Calculated properties

Task: estimate the PBE result for substitutional Te on the Se site (site 4 of 4) in MnZn5Se6 (Pmm2) (1/12 substitution).
Answer: total magnetization of the cell 10 Bohr magnetons and maximum site-projected spin moment 4.135 Bohr magnetons

Task: estimate the PBEsol result for a neutral Ge vacancy defect in GeSi2O6 (C2) (36 atoms per supercell).
Answer: total magnetization of the cell 4 Bohr magnetons

Q: What does r²SCAN+rVV10 give for substitutional Bi on the Se site in InGaSeTe (P-6m2) (Bi doping level: 25%) (remark: doubtful)?
A: The total magnetization of the cell is 0.306 Bohr magnetons and the maximum site-projected spin moment is 0.137 Bohr magnetons.

Q: What does SCAN give for substitutional N on the O site (4-fold site) in monoclinic hafnium(IV) oxide (N doping level: 12.5%)?
A: The total magnetization of the cell is 1 Bohr magnetons and the maximum site-projected spin moment is 0.504 Bohr magnetons.

Task: estimate the PBE result for substitutional Cd on the Al site in MgScAlO4 (R3m) (1/4 substitution).
Answer: total magnetization of the cell 0.937 Bohr magnetons and maximum site-projected spin moment 0.214 Bohr magnetons

Q: What does LDA give for substitutional Sb on the Si site in alpha-cristobalite silicon(IV) oxide (P41212) (Sb doping level: 12.5%)?
A: The total magnetization of the cell is 1 Bohr magnetons and the maximum site-projected spin moment is 0.192 Bohr magnetons.

Q: What does LDA give for a neutral Al vacancy defect (site 2 of 5) in GaAl5P3As3 (P3m1) (48 atoms per supercell)?
A: The total magnetization of the cell is 1.097 Bohr magnetons and the maximum site-projected spin moment is 0.101 Bohr magnetons.

Q: What does r²SCAN+D3(BJ) give for substitutional Si on the P site in AlGaNP (R3m) (1/7 substitution) (remark: doubtful: the moment doesn't fit the electron count, so bands are partly filled on this k-mesh)?
A: The total magnetization of the cell is 0.630 Bohr magnetons and the maximum site-projected spin moment is 0.091 Bohr magnetons.

Task: estimate the r²SCAN result for substitutional Sb on the Se site in Mg3SSe2 (I-4m2) (Sb doping level: 10%).
Answer: total magnetization of the cell 0.998 Bohr magnetons and maximum site-projected spin moment 0.292 Bohr magnetons

Q: What does HSE06 give for a neutral Zr vacancy defect (site 2 of 2) in a sheet of Zr3S4Se2 (27 atoms per supercell) (remark: doubtful)?
A: The total magnetization of the cell is 2 Bohr magnetons.

Q: What does PBEsol give for F substituting for O in MgCr2O4 (I41/amd) (1 in 16)?
A: The total magnetization of the cell is 0.964 Bohr magnetons and the maximum site-projected spin moment is 2.522 Bohr magnetons.

Task: estimate the PBE+D3(BJ) result for substitutional Bi on the S site in MoSSe (P63mc) (1/8 substitution) (remark: doubtful: the moment doesn't fit the electron count, so bands are partly filled on this k-mesh).
Answer: total magnetization of the cell 0.849 Bohr magnetons and maximum site-projected spin moment 0.125 Bohr magnetons